Calculated properties

## otherwise clean GaN(10-10) surface, reaction Zn(C2H5)2(g) + NH2* → NH(ZnC2H5)* + C2H6(g) (exchange with a surface group; the two bonds swap partners) at a surface Ga atom, N-H at a neighbouring site, 1.32 nm² periodic surface cell
ωB97M-V//r2SCAN+rVV10 results
remark: not checked against measurements; a barrierless path may exist; a higher saddle may lie on the way; the saddle covers only a later part of the step; the saddle covers only part of the step
Ea,rev (from adsorbed products): 0.59 eV

## LiF(100), ligand transfer F* + SiCl4 → Cl* + SiFCl3, which hands Cl to a top Li atom (originally bonded to 5 F), cell area 1.18 nm²
HSE06-D3(BJ)//r2SCAN+rVV10 results
remark: r2SCAN+rVV10 missed its lab check on barriers; a higher saddle may lie on the way; a lower path may exist; the saddle covers only a later part of the step; the saddle covers only part of the step
reverse activation barrier relative to the adsorbed products: 1.18 eV

## unsaturated bond on a Ge atom bonded to three other Ge atoms, close to the interface of GeO2 on Ge(001), 1.5 Å into the Ge from interface 2, total charge 0, reaction: Ge-H + HF → Ge-F + H2
HISS results
remark: one path at one site in one model; not checked against measurements
activation energy of the reverse reaction: 1.80 eV

## β-Si3N4(0001) without adsorbates, reaction HfCl4 → HfCl3* + Cl* (dissociative adsorption), surface supercell of 1.50 nm²
HSE06-D3(BJ)//r2SCAN+rVV10 results
remark: r2SCAN+rVV10 missed its lab check on barriers; a higher saddle may lie on the way; other bonds change too; the saddle covers only a later part of the step; the saddle covers only part of the step
reverse reaction barrier: 2.21 eV